First-principles data

Crystal & Space group & Method & Result \\
\hline
rhombohedral In4PtPd2Ba & R-3m, rhombohedral & r²SCAN & real part of the dielectric function at 633 nm -9.1; imaginary part of the relative permittivity at 633 nm 11 \\
rhombohedral Sn2Ag2La2Ba & R-3m, rhombohedral & r²SCAN & density of states at the Fermi level with spin-orbit coupling 0.10 per eV per atom \\